Computed values

When a H_i-Vac_Ge pair in hexagonal germania (q = -1, point group C1) is calculated with RPBE at r²SCAN's lattice, the H-O bond distance at the defect in the 72-site cell with one k-point is 1.025 Å, the H···O distance from the defect's H to the nearest acceptor it faces (72-site supercell, single k-point) is 1.609 Å and the d(O–O) at the defect (72-site cell, 1 k-point) is 1.483 Å.
We ran optB88-vdW//rev-vdW-DF2 on the reaction H2* → 2 H* on Al/Sc-terminated Al3Sc(111) precovered with 16.4 Al per nm² (slab area 1.16 × 10⁻¹⁴ cm² per cell) (remark: the same calculation in rev-vdW-DF2 missed its lab check on clean surfaces' barriers; it binds differently on the clean surface) and found that its ETS(covered) − ETS(clean), both relative to the gas phase is 0.59 eV.
We ran hybrid DFT (HSE06) on a Ti_Mg-B_Mg pair in MgO (magnesium oxide) (charge 0, spin 3/2, about C1 symmetry, nucleus: Mg with 6 O at 2.02 to 2.12 Å and 1 B at 2.53 Å, 4.26 Å from the atom with the most spin) (remark: a state with opposed spins is lower; the ground state is unsure; the isotropic part lacks core polarization) and found that its principal value of A(²⁵Mg) with the lowest magnitude is -1.23 MHz, its intermediate-magnitude principal value of the ²⁵Mg hyperfine tensor is -1.29 MHz and its principal value of A(²⁵Mg) with the greatest magnitude is -1.48 MHz.
We ran HSE06 ΔSCF on r²SCAN+rVV10 geometries on an O atom (in C3H8AlO2; bonded to C and Al; accepting 2 H bonds from O) of the adsorbed product of the step O-AlMe(OiPr)* + H2O → O-Al(OH)(OiPr)* + CH4 (earlier: AlMe2(OiPr) monomer binds at O-H and loses Me as CH4) on hydroxylated hexagonal La2O3(0001) (10.0 OH/nm²) (adsorbed at an areal density of 0.83/nm²) (remark: its lab check passed, but had no case like this; one of several forms of this termination; the surface is metastable, as it has a lower form; the substrate's O line converged slowly; the product may have lower forms; a little less sure, as it converged slowly) and found that its O 1s CLS relative to the substrate component is 3.13 eV.
We ran r²SCAN+rVV10//rev-vdW-DF2 on the reaction CHC* → CH* + C* on Al-terminated D023-ZrAl3(110) (remark: the same calculation in rev-vdW-DF2 missed its lab check; the saddle has no imaginary mode on a rigid slab) and found that its barrier height from the adsorbed reactant to the transition state is 1.31 eV.
We ran r²SCAN ΔSCF on r²SCAN+rVV10 geometries on a surface Ti atom (bonded to 8 Si, and to F of the adsorbate; 0.1 Å above the adsorbate-free surface's top heavy atom) beside reacted SiMe3F (split into C3H9Si (on Si and Ti) and F (on Ti)) on bare TiSi2 (001) substrate (C54 phase) (adsorbed at an areal density of 0.64/nm²) (remark: its lab check passed, but had no case like this; the thin slab distorts; the surface is metastable, as it has a lower form; its calibration, in a metal, may not carry over; other products may be lower) and found that its Ti 2p3/2 BE (vs. EF, one-point calibration to experiment) is 454.51 eV.
We ran HSE06 on r²SCAN geometries on a Ga atom (bonded to 5 O; 2.66 Å from the defect) at interstitial H (charge -1; as a hydroxyl; nearest metals Ga at 2.4 Å, In at 2.4 Å, Ga at 2.5 Å, Zn at 2.6 Å and Ga at 2.7 Å) in a-In–Ga–Zn–O with cation ratio In:Ga:Zn = 1:4:1 (remark: such values missed their lab check; a learned potential made the glass; metals trap two of the electrons, and in HSE06 such forms are almost never as stable as charge +1) and found that its ⁷¹Ga quadrupolar coupling constant C_Q is -13.4 MHz.
When a Sc_Al-Ga_Al pair in AlN (aluminum nitride) (charge state 0) is calculated with DFT (r2SCAN) (remark: such values missed their lab check, which had only other elements), the mean initial-state Al 2p binding energy shift of 2 atoms at 3.9 Å from the defect centre, relative to the pristine crystal is -0.01 eV, the mean initial-state Al 2p binding energy shift of 4 atoms at 4.5 Å from the defect centre, relative to the pristine crystal is -0.03 eV and the initial-state Al 2p core-level shift ΔEB with respect to the perfect crystal for the atom at 6.2 Å from the defect centre is 0.17 eV.
We ran LAK on r²SCAN geometries on an O atom (bonded to 2 Ga and 1 Zn; 2.66 Å from the defect) at an O vacancy holding one H (charge +1; as H on metal; the missing O was bonded to 3 Ga; nearest metals Ga at 1.9 Å, Ga at 2.0 Å, Ga at 2.3 Å, Ga at 3.4 Å and Ga at 3.4 Å) in a-Ga-Zn-O (cation ratio Ga:Zn = 5:1) (remark: such values missed their lab check; a learned potential made the glass) and found that its ¹⁷O QCC (C_Q) is 5.34 MHz.
We ran LAK ΔSCF on r²SCAN geometries on the O atom (of those within 4 Å) whose 1s level changes most at interstitial H (charge -1) in amorphous In-Ga-Zn oxide (In:Ga:Zn = 4:1:1) (remark: not checked against measurements; a learned potential made the glass; without the cell's charged background, about 0.2 eV higher per unit of positive charge; some sites aren't minima in HSE06; some sites include a lasting rearrangement of the glass; most sites probably have a lower form) and found that its average O 1s binding energy shift of the 3 O atoms coordinated by 3 In, with respect to the O average in the defect-free film is -0.30 eV, its average O 1s binding energy shift of the 4 O atoms coordinated by 4 In, with respect to the O average in the defect-free film is -0.20 eV and its average O 1s binding energy of the 3 sites bonded to 1 In and 2 Ga minus the average for O in the defect-free film is 0.39 eV.
When SiHCl3 adsorbed on the Si-terminated (10-12) face of TaSi2 after preadsorption of 7.9 CH3 species per nm² (slab area 1.53 × 10⁻¹⁴ cm² per cell) is calculated with rev-vdW-DF2 (remark: the surface itself rearranges; the layer has a lower arrangement that the search missed), the net adsorbate charge (Bader partitioning of the electron density) is 0.00 e, the ΔWF on adsorption is -0.34 eV and the highest unscaled harmonic adsorbate frequency ω_max is 2238 cm-1.
We ran RPBE//r²SCAN+rVV10 on initially bare 4H-SiC(11-20) after adsorption of 0.9 HF per nm² (periodic surface cell, 1.07 nm² in area) (remark: r2SCAN+rVV10 missed its lab check on level shifts) and found that its vacuum-level shift ΔE_vac from the unmodified surface, with the slab-interior potential as reference is 0.05 eV.